Compound  Case  Theory  Remark  BE(C 1s) relative to E_vac of the surface prior to adsorption (single-line experimental calibration) [eV]
SiO2 (amorphous, 4.1 surface OH per nm²)  C atom (in C12H33HfN4; bonded to 2 H, N and C; C-N 1.46 Å, C-C 1.53 Å; one of 3 alike) of reacted Hf(NEtMe)4 (turned into C12H33HfN4 (with H from the slab, on O)), coverage 0.69 per nm²  PBEsol ΔSCF on r2SCAN+rVV10 geometries  its lab check passed, but had no case like this; one small patch, and a learned potential made the glass; the surface is metastable, as it has a lower form; other products may be lower  290.20